Simulation summary

hafnium oxide (space group Pca21, no. 29), Zr(Hf)-Zr(Hf) pair, charge -1, spin 1/2, about C1 symmetry, nucleus: Hf with 7 O at 2.04 to 2.27 Å, 3.52 Å from the atom with the most spin; HSE06 hybrid DFT (remark: hardly checked against measurements for such a metal; the electron may be partly the host's own; the isotropic part lacks core polarization); isotropic ¹⁷⁷Hf hyperfine coupling a 11.5 MHz; axial ¹⁷⁷Hf hyperfine coupling b (A∥ = a + 2b) 0.33 MHz